Computed values

According to r²SCAN, orthorhombic intermetallic Gd$_{3}$Ru (Pnma, orthorhombic) has a density of 8.69 g/cm3, an energy relative to the most stable decomposition products of -1 meV per atom, an atomization energy per atom of 4.82 eV/atom and an electronic density of states at the Fermi level N(E$_{F}$) of 0.78 per eV per atom. According to r2SCAN+U, triclinic Na$_{3}$Mn$_{2}$O$_{5}$ (sodium manganese oxide) (P$\bar{1}$, triclinic) has a density of 4.02 g/cm3.